First-principles data

Task: estimate the vdW-DF2 result for SO2 on Ir(111) with one fcc-hollow O per four surface Ir atoms in a (2×2) arrangement (adsorbed without dissociation, 0.98/nm²) (remark: a bond of the surface opens).
Answer: shortest bond from adsorbate S to surface O 1.58 Å